Computed values

monoclinic Cd1 Cu2 S2 Si1 Te2 (C2), point defect Se_{Te}, on 1 of 8 sublattice sites | HSE06 | calculated widest band gap in the vicinity of the Fermi level 1.628 eV | calculated HOMO-LUMO gap 1.628 eV
tetragonal Co1 Cu1 In8 Pd2 (I4/mmm) | PBEsol | mean atomic volume 21 Å³/atom